When a TaLaN2O(010) slab (space group P2_1/m, No. 11) (t_film = 7.8 Å) is calculated with DFT (r2SCAN), the γ_surf is 1.0 J/m^2.

When Zr substituting for La in LaRuPdSi2 (space group I-4m2) (1 in 9) is calculated with hybrid DFT (HSE06), the density of states within about 0.4 eV of the Fermi energy is 0.342 states/eV per atom.

We ran r2SCAN+rVV10 on the manganese iron boride MnFeB2 (space group Amm2, No. 38) and found that its formation energy is -0.4 eV atom⁻¹.

We ran hybrid DFT (HSE06) on Ge replacing Ga (site 3 of 3) in Ba-Mg-Ga-Al compound Ba2MgGa4Al3 (space group C222, No. 21) (on 1 of 12 sublattice sites) and found that its energy of substitution is -0.3 eV.

When the hafnium tantalum niobium sulfide HfTaNb2S8 (space group C2/m, No. 12) is calculated with r2SCAN+D3(BJ), the average spacing between neighboring layers is 5.884 Å.

We ran BEEF-vdW on a (010) slab of indium gallium arsenide InGa4As5 (space group Cm, No. 8) (t_film = 8.1 Å) and found that its calculated lowest direct bandgap is 1.114 eV. Measurements on Ga0.8In0.2As (alloy, F-43m) find a band gap of 1.13 eV (film, 300 K, direct; epitaxial single crystal on (100) GaAs, n = 1e17-1e18 cm-3, electroreflectance).

When the barium indium tin hydride BaInSnH (space group P3m1, No. 156) is calculated with hybrid DFT (HSE06), the unit-cell edge length a is 4.770 Å and the c lattice constant is 5.430 Å.

When Co substituting for Hg in HgTe (space group P3221) (16.7% Co) is calculated with DFT (r2SCAN), the calculated energy gap between occupied and unoccupied states is 0.000 eV.

We ran MACE-MPA-0 (machine-learned potential) on the Ti-W-Mn compound TiW2Mn (space group P4/nmm, No. 129) and found that its B0 is 252 GPa.

When Hf substituting for Ti in TiSiO4 (space group F-43m) (25% Hf) is calculated with hybrid DFT (HSE06), the calculated widest DOS gap near the Fermi level EF is 5.919 eV and the calculated energy gap between occupied and unoccupied states is 5.919 eV.

We ran B3LYP on Co replacing Fe in rhombohedral BFO (space group R3c, No. 161) (on 1 of 6 sublattice sites) (remark: doubtful) and found that its calculated widest DOS gap near the Fermi level EF is 2.369 eV and its calculated energy gap between occupied and unoccupied states is 2.369 eV.

When a neutral Ge monovacancy in Ti10Ge3Si3 (space group P-62m, No. 189) (32-atom host supercell, chemical potentials taken from the elemental phases) is calculated with hybrid DFT (HSE06) (remark: doubtful: it includes the strain energy of another functional's geometry), the energy of formation is 4.3 eV.

When Fe replacing Sn in chalcopyrite zinc tin diarsenide (space group I-42d, No. 122) (on 1 of 10 sublattice sites) is calculated with hybrid DFT (HSE06) (remark: doubtful: the moment doesn't fit the electron count, so bands are partly filled on this k-mesh), the calculated widest DOS gap near the Fermi level EF is 0.633 eV, the calculated energy gap between occupied and unoccupied states is 0.000 eV, the total magnetic moment per cell is 4.247 μB and the maximum spin magnetic moment on a single atom is 3.755 μB. Experiment gives undoped ZnSnAs2 (I-42d) a band gap of 0.7 eV.

We ran mTASK on a neutral Ca interstitial in Ca3Cu2O4Br2 (space group I4/mmm) (33-atom cell) and found that its density of states within about 0.4 eV of the Fermi energy is 0.109 states/eV per atom.

We ran SevenNet-0 (machine-learned potential) on S replacing Te (site 4 of 6) in cadmium mercury telluride CdHgTe2 (space group P3m1, No. 156) (on 1 of 24 sublattice sites) and found that its energy of substitution is 0.3 eV.

We ran DFT-PBEsol on the hafnium niobium germanide Hf2NbGe2 (space group P4/mbm, No. 127) and found that its volume is 18 Å^3/atom.